First-principles data

Task: estimate the DFT-r2SCAN result for the 197Au Mössbauer spectrum of Sr2Cu3Au (Fmmm).
Answer: quadrupole splitting (Au) 2.49 mm/s, field gradient Vzz (Au) 23.5 ×10²¹ V/m² and field gradient's asymmetry (Au) 0.01

Q: What does r2SCAN+rVV10 give for the 197Au Mössbauer effect in monoclinic Rb2Au2UTe4 (No. 12)?
A: The quadrupole splitting (Au) is 4.23 mm/s, the field gradient Vzz (Au) is 39.3 ×10²¹ V/m² and the field gradient's asymmetry (Au) is 0.29.

Task: estimate the DFT-r2SCAN result for the 197Au Mössbauer effect in monoclinic Sr2AgAu (No. 11).
Answer: quadrupole splitting (Au) 1.40 mm/s, field gradient Vzz (Au) 12.7 ×10²¹ V/m² and field gradient's asymmetry (Au) 0.49

Task: estimate the DFT-r2SCAN result for the 197Au Mössbauer spectrum of AuGeS (Amm2).
Answer: quadrupole splitting (Au) 2.64 mm/s, field gradient Vzz (Au) 24.9 ×10²¹ V/m² and field gradient's asymmetry (Au) 0.03

Q: What does DFT-r2SCAN give for the 197Au Mössbauer effect in tetragonal K2AuPuO6 (No. 139)?
A: The quadrupole splitting (Au) is 0.28 mm/s, the field gradient Vzz (Au) is 2.63 ×10²¹ V/m² and the field gradient's asymmetry (Au) is 0.03.

Q: What does DFT-r2SCAN give for the 197Au Mössbauer effect in orthorhombic SrAuAl2 (No. 63)?
A: The quadrupole splitting (Au) is 2.16 mm/s, the field gradient Vzz (Au) is 18.6 ×10²¹ V/m² and the field gradient's asymmetry (Au) is 0.78.

Q: What does DFT-r2SCAN give for the 197Au Mössbauer effect in orthorhombic Y2AuIn (No. 38)?
A: The quadrupole splitting (Au) is 2.62 mm/s, the field gradient Vzz (Au) is 24.6 ×10²¹ V/m² and the field gradient's asymmetry (Au) is 0.20.

Task: estimate the DFT-r2SCAN result for the 197Au Mössbauer effect in orthorhombic Ba4AuZn3 (No. 25).
Answer: quadrupole splitting (Au) -1.46 mm/s, field gradient Vzz (Au) -13.7 ×10²¹ V/m² and field gradient's asymmetry (Au) 0.17

Task: estimate the DFT-r2SCAN result for the 197Au Mössbauer spectrum of Ni4Au2Sn7 (C2/m).
Answer: quadrupole splitting (Au) -2.64 mm/s, field gradient Vzz (Au) -22.0 ×10²¹ V/m² and field gradient's asymmetry (Au) 0.92

Q: What does DFT-r2SCAN give for the 193Ir Mössbauer effect in orthorhombic Ca2NiIr2 (No. 71)?
A: The quadrupole splitting (Ir) is -1.99 mm/s, the field gradient Vzz (Ir) is -12.9 ×10²¹ V/m² and the field gradient's asymmetry (Ir) is 0.15.

Task: estimate the DFT-r2SCAN result for the 193Ir Mössbauer effect in tetragonal SrIrN (No. 131).
Answer: quadrupole splitting (Ir) -8.61 mm/s, field gradient Vzz (Ir) -55.8 ×10²¹ V/m² and field gradient's asymmetry (Ir) 0.05

Q: What does DFT-r2SCAN give for the 193Ir Mössbauer effect in tetragonal Ir2ZnGe (No. 123)?
A: The quadrupole splitting (Ir) is -1.83 mm/s, the field gradient Vzz (Ir) is -11.8 ×10²¹ V/m² and the field gradient's asymmetry (Ir) is 0.13.

Task: estimate the DFT-r2SCAN result for the 193Ir Mössbauer spectrum of ScNiIrGa (I-4m2).
Answer: quadrupole splitting (Ir) 0.93 mm/s, field gradient Vzz (Ir) 6.02 ×10²¹ V/m² and field gradient's asymmetry (Ir) 0.00

Task: estimate the DFT-r2SCAN result for the 193Ir Mössbauer effect in monoclinic CoNi4Rh2Ir (No. 10).
Answer: quadrupole splitting (Ir) 0.89 mm/s, field gradient Vzz (Ir) 4.99 ×10²¹ V/m² and field gradient's asymmetry (Ir) 0.99

Q: What does DFT-r2SCAN give for the 193Ir Mössbauer effect in rhombohedral Sc4Ir2Pt (No. 166)?
A: The quadrupole splitting (Ir) is -0.30 mm/s, the field gradient Vzz (Ir) is -1.94 ×10²¹ V/m² and the field gradient's asymmetry (Ir) is 0.00.

Task: estimate the DFT-r2SCAN result for the 193Ir Mössbauer effect in tetragonal Y2Rh3IrP4 (No. 115).
Answer: quadrupole splitting (Ir) -2.85 mm/s, field gradient Vzz (Ir) -18.5 ×10²¹ V/m² and field gradient's asymmetry (Ir) 0.00

Task: estimate the DFT-r2SCAN result for the 197Au Mössbauer effect in orthorhombic Ba2AuGe (No. 63).
Answer: quadrupole splitting (Au) 1.05 mm/s, field gradient Vzz (Au) 9.67 ×10²¹ V/m² and field gradient's asymmetry (Au) 0.36

Q: What does DFT-r2SCAN give for the 197Au Mössbauer effect in tetragonal SrAu2Zn4 (No. 136)?
A: The quadrupole splitting (Au) is 3.34 mm/s, the field gradient Vzz (Au) is 31.5 ×10²¹ V/m² and the field gradient's asymmetry (Au) is 0.06.

Q: What does DFT-r2SCAN give for the 197Au Mössbauer effect in monoclinic Ca2AuZn2 (No. 12)?
A: The quadrupole splitting (Au) is 1.42 mm/s, the field gradient Vzz (Au) is 11.9 ×10²¹ V/m² and the field gradient's asymmetry (Au) is 0.88.

Task: estimate the DFT-r2SCAN result for the 197Au Mössbauer effect in tetragonal CaAuGaAl2 (No. 107).
Answer: quadrupole splitting (Au) -1.72 mm/s, field gradient Vzz (Au) -16.2 ×10²¹ V/m² and field gradient's asymmetry (Au) 0.00

Task: estimate the DFT-r2SCAN result for the 197Au Mössbauer effect in orthorhombic EuAuIn2 (No. 63).
Answer: quadrupole splitting (Au) -0.62 mm/s, field gradient Vzz (Au) -5.16 ×10²¹ V/m² and field gradient's asymmetry (Au) 0.93

Task: estimate the DFT-r2SCAN result for the 197Au Mössbauer effect in orthorhombic Hf2AuC (No. 63).
Answer: quadrupole splitting (Au) 2.66 mm/s, field gradient Vzz (Au) 25.1 ×10²¹ V/m² and field gradient's asymmetry (Au) 0.13

Task: estimate the DFT-r2SCAN result for the 193Ir Mössbauer effect in orthorhombic Y2NiIr (No. 38).
Answer: quadrupole splitting (Ir) 2.41 mm/s, field gradient Vzz (Ir) 15.0 ×10²¹ V/m² and field gradient's asymmetry (Ir) 0.52

Q: What does DFT-r2SCAN give for the 197Au Mössbauer spectrum of AuInF6 (P41212)?
A: The quadrupole splitting (Au) is -2.36 mm/s, the field gradient Vzz (Au) is -22.0 ×10²¹ V/m² and the field gradient's asymmetry (Au) is 0.26.